formula; method; N-Si separation at the saddle point for the dissociating bond [Å]; TS imaginary mode frequency with a frozen slab (absolute value) [cm^-1]; net charge on the adsorbate at the saddle point (Bader partitioning) [e]; zero-point vibrational energy correction to the forward reaction barrier [eV]
N(CH3)2* + SiI* formation from SiIN(CH3)2* on the (210) plane of HfSi with a terminating Si layer (unit cell edges b < c < a); rev-vdW-DF2; 2.83; 76; -0.87; -0.05
elementary step SiFN(CH3)2* → N(CH3)2* + SiF* on CoSi2(110) with mixed Co/Si termination; rev-vdW-DF2; 2.78; 66; -0.56; -0.06